Simulation summary

| Formula | Case | Method | Remark | Result |
|---|---|---|---|---|
| amorphous Si₃N₄ surface with 4.3 NH₂ nm⁻² and 4.3 NH nm⁻² | reaction [C2H3O2]* + MoO2Br2 → Br* + [C2H3O2]MoO2Br at a full inhibitor layer of acetic acid (bound by AcOH + NH2* → C2H3O2* + NH3; 4.3 per nm²), 1.16 nm² cell | optB88-vdW//r²SCAN+rVV10 | not checked against measurements; from a constrained structure, not a true saddle; its edge-sharing tetrahedra may be unusually reactive; one patch of a glass that a learned potential made; the slab has a lower form | transition-state energy relative to the separated reactants 1.38 eV; energy barrier with respect to the adsorbed state 2.39 eV |
| bare ruthenium(0001) | reaction CoCp(CO)2 → CoCp(CO)2* (between the inhibitors; CoCp(CO)2 = dicarbonyl(cyclopentadienyl)cobalt) at a full inhibitor layer of bis(dimethylamino)dimethylsilane (bound by SiMe2(NMe2)2 → SiC6H17N2* + ½ H2; 1.9 per nm²), 1.57 nm² cell | optB88-vdW//r²SCAN+rVV10 | not checked against measurements; the inhibitors move aside, over an unknown barrier; the top may be a constrained point on the way into the layer | transition-state energy relative to the separated reactants -0.34 eV; energy barrier with respect to the adsorbed state 0.32 eV |
| amorphous SiO2 with 4.1 OH per nm² | reaction O-H* + MoCl5 → O-MoCl4* + HCl at a full inhibitor layer of 2,2,6,6-tetramethyl-3,5-heptanedione (enol) (bound by Hthd + OH* → C11H19O2* + H2O; 1.4 per nm²), 1.45 nm² cell | HSE06-D3(BJ)//r²SCAN+rVV10 | not checked against measurements; one patch of a glass that a learned potential made; the reference layer relaxed to a lower form; the slab has a lower form | transition-state energy relative to the separated reactants 0.38 eV; energy barrier with respect to the adsorbed state 1.18 eV; change in transition-state energy due to the inhibitor (inhibited − uninhibited, most favorable site on each) 0.88 eV; final-state energy with products adsorbed, relative to reactants at infinite separation 0.31 eV; net reaction energy with reactants and products at infinite separation 0.32 eV |
| amorphous Al₂O₃ with 7.2 OH per 100 Å² of surface | reaction O-H* + HfCpCl3 → O-Hf(C5H5)Cl2* + HCl (HfCpCl3 = trichloro(cyclopentadienyl)hafnium), 1.11 nm² cell | r²SCAN+rVV10 | this method missed its lab check on barriers; a higher saddle may lie on the way; a lower path may exist; one patch of a glass that a learned potential made; other bonds change too; the slab has a lower form | transition-state energy relative to the separated reactants -0.92 eV |
| bare TiN(100) | reaction [C5H4N]* + Mo(PhEt)2 → [C5H4N]Mo(PhEt)* + PhEt (Mo(PhEt)2 = bis(ethylbenzene)molybdenum) at a full inhibitor layer of pyridine (bound by pyridine → C5H4N* + ½ H2; 4.5 per nm²), less one molecule per cell,, 1.78 nm² cell | optB88-vdW//r²SCAN+rVV10 | not checked against measurements; a structure isn't fully relaxed; from a constrained structure, not a true saddle | transition-state energy relative to the separated reactants 1.67 eV |
| bare molybdenum(110) | reaction Mo(NtBu)2(NMe2)2 → Mo(NtBu)(NMe2)2* + NtBu* (Mo(NtBu)2(NMe2)2 = bis(tert-butylimido)bis(dimethylamido)molybdenum) at a full inhibitor layer of trimethoxy(propyl)silane (bound by Si(nPr)(OMe)3 → SiC5H13O2* + CH2O* + ½ H2; 2.0 per nm²), less one molecule per cell,, 1.54 nm² cell | optB88-vdW//r²SCAN+rVV10 | not checked against measurements; a structure isn't fully relaxed; the inhibitors move aside, over an unknown barrier; the top may be a constrained point on the way into the layer | transition-state energy relative to the separated reactants 3.18 eV; change in transition-state energy due to the inhibitor (inhibited − uninhibited, most favorable site on each) 7.40 eV |
| amorphous HfO₂ with 6.7 OH per 100 Å² of surface | reaction [C4H9O3P]H* + HfCl4 → [C4H9O3P]HfCl3* + HCl at a full inhibitor layer of butylphosphonic acid (bound by BuPO3H2 + OH* → PC4H10O3* + H2O; 3.3 per nm²), less one molecule per cell,, 1.19 nm² cell | r²SCAN+rVV10 | not checked against measurements; one patch of a glass that a learned potential made; the reference layer relaxed to a lower form | transition-state energy relative to the separated reactants -0.93 eV; energy barrier with respect to the adsorbed state 0.91 eV; final-state energy with products adsorbed, relative to reactants at infinite separation -1.21 eV; net reaction energy with reactants and products at infinite separation -0.98 eV |
| bare tungsten(110) | reaction [C6H13S]* + MoCl5 → Cl* + [C6H13S]MoCl4 at a full inhibitor layer of hexanethiol (bound by HexSH → C6H13S* + ½ H2; 6.1 per nm²), less one molecule per cell,, 1.48 nm² cell | r²SCAN+rVV10 | not checked against measurements; from a constrained structure, not a true saddle; the reference layer relaxed to a lower form; the top may be a constrained point on the way into the layer | transition-state energy relative to the separated reactants -0.74 eV |